First-principles data

Al₃InSb₄ (space group P-43m) / mBJ / theoretical band gap 1.4 eV
B₆P (space group R-3m), (0001) slab, 7.9 Å thick film / SCAN / theoretical band gap 1.5 eV; vs experimental value: bulk B6P (boron carbide type, R-3m): band gap 3.3 eV (300 K, indirect, E perpendicular to c, optical absorption)
GeSe₂ (space group Fdd2), (100) slab, 12.7 Å thick film / DFT (PBE) / surface formation energy 0.3 J/m^2
Ge₃Si₇ (space group Imm2) / PET-OMat-S (machine-learned potential) / G_VRH 56.58 GPa / polycrystalline Young's modulus (Hill) 136.4 GPa
PbSbAsO₆ (space group P312), (11-20) slab, 5.2 Å thick film / MACE-MPA-0 (machine-learned potential) / surface formation energy 0.6 J/m^2
Al₂TaNbTe₈, ultrathin sheet / DFT-LDA / WF 5.1 eV
InGaTe5 (space group I-4) / LDA+SOC / direction-averaged hole mass m_h (harmonic mean) 0.308 m₀
Sc₃AlN₄ (space group C2/m), (010) slab, 7.7 Å thick film / r2SCAN+D3(BJ) / conduction band minimum below the vacuum level 2.7 eV
Ru₂GeSi (space group P2₁), (001) slab, 14.5 Å thick film / DFT (PBE) / WF 4.5 eV
CaBe₂Ge₂ (space group P4/nmm), (100) slab, 8.1 Å thick film / DFT (PBE) / D(E) averaged from about 0.2 eV below to about 0.2 eV above E_F 0.253 states/eV per atom
CoCuSi4 (space group R-3m), (11-20) surface, 3.8 Å film / DFT (PBE) / WF 4.5 eV
antifluorite Li₂S, (110) slab, 8.1 Å thick film / DFT (PBEsol) / VBM depth below vacuum 5.3 eV
PtAgCuIn (space group Pmmm), Zn substituting for Pt, 25% Zn / r2SCAN meta-GGA (remark: doubtful: the k-mesh, or the interpolation on it, may be too coarse) / D(E) averaged from about 0.4 eV below to about 0.4 eV above E_F 0.311 states/eV per atom
TaZrS₄ (space group P2/m) / PBE+D3(BJ) / D(E) averaged from about 0.4 eV below to about 0.4 eV above E_F 0.355 states/eV per atom
InGaAl4N6 (space group P3m1) / DFT-LDA / theoretical maximum gap around the Fermi energy 1.615 eV / theoretical HOMO-LUMO gap 1.615 eV
AlCl₃, Ge on the Al site (Ge_Al) in a sheet, x_Ge = 25% / BLYP / theoretical maximum gap around the Fermi energy 3.756 eV / theoretical HOMO-LUMO gap 0.134 eV
α-SnS (space group Pnma), (010) surface, 8.1 Å film / HSE06 hybrid DFT / VBM depth below vacuum 5.5 eV; vs experimental value: SnS (Pnma): ionisation energy 4.71 eV (single crystal, 300 K, XPS)
Pb₂SSe (space group Pm), As on the Se site (As_Se), x_As = 12.5% / DFT (PBE) / a-axis lattice constant 4.330 angstrom / b lattice parameter 4.311 angstrom / unit-cell edge length c 6.113 angstrom / ⟨d⟩ from the doped site to its 6 NNs 3.007 angstrom / volume change per atom -0.970 %
NbMoSe₄ (space group Cm), ultrathin sheet, layer count 2 / r2SCAN+D3(BJ) / WF 5.7 eV
In₂AlGaO₆ (space group R3), Pb on the Al site (Pb_Al), 1 of 4 replaced / DFT (PBE) / a-axis lattice constant 5.340 angstrom / unit-cell edge length c 14.18 angstrom / ⟨d⟩ from the doped site to its 6 NNs 2.295 angstrom / volume change per atom 6.178 %
LaFeSi (space group P4/nmm), (100) slab, 8.1 Å thick film / DFT (PBE) (remark: doubtful: it includes the strain energy of another functional's geometry) / surface formation energy 1.5 J/m^2
In2AlN3 (space group Cmc21), (100) surface, 15.4 Å film / DFT (PBE) / VBM depth below vacuum 5.2 eV
Ta₂NbC₃ (space group P-62m), (10-11) slab, 10.0 Å thick film / DFT (PBEsol) / surface formation energy 2.4 J/m^2
full-Heusler Co₂ZrGa, (110) slab, 4.2 Å thick film / r2SCAN meta-GGA / D(E) averaged from about 0.2 eV below to about 0.2 eV above E_F 0.680 states/eV per atom / spin polarization near the Fermi level -42.73 % / maximum spin magnetic moment on a single atom 0.837 Bohr magnetons
CrSiTe3 (space group R-3), Al substituting for Si, 1 in 6 / DFT-LDA (remark: doubtful: it includes the strain energy of another functional's geometry) / substitution energy -0.1 eV
Sn3GeO8 (space group C2/m), neutral Sn vacancy (site 2 of 2), 36-atom cell / PBE+D3(BJ) / total spin moment per cell 3.96 Bohr magnetons / maximum spin magnetic moment on a single atom 0.475 Bohr magnetons
Pb4Se3S (space group Pm-3m) / MACE-MPA-0 (machine-learned potential) / mean atomic volume 30 Å³/atom
LaAuO2 (space group R-3m) / DFT (PBEsol) (remark: doubtful: it includes the strain energy of another functional's geometry) / E_f -2.1 eV atom⁻¹
Nb₄TaVC₂N₄ (space group Cm) / MACE-MPA-0 (machine-learned potential) / G_VRH 122.2 GPa / polycrystalline Young's modulus (Hill) 327.1 GPa / Γ-point frequency of the computational cell's topmost phonon branch 566.2 cm-1 / ΔH_mix relative to Nb₂VCN₂ (Amm2) and Nb₂TaCN₂ (Amm2) 6.393 meV/atom / Poisson's ratio from the Hill-averaged bulk and shear moduli 0.338 / longitudinal sound speed in the polycrystalline material 7.566 km s⁻¹
Cd₄SeTe₃ (space group R3m), (11-20) slab, 9.2 Å thick film / DFT (PBE) / VBM depth below vacuum 5.4 eV
InGaS₂ (space group P6₃mc), ultrathin sheet, 1L nanosheet / PBE+D3(BJ) (remark: doubtful) / conduction band minimum below the vacuum level 4.2 eV
Al₂O₃ (space group R-3), (11-20) slab, 7.2 Å thick film / DFT (PBE) / conduction band minimum below the vacuum level 3.6 eV; vs experimental value: Al2O3 (phase not stated): electron affinity 1.35 eV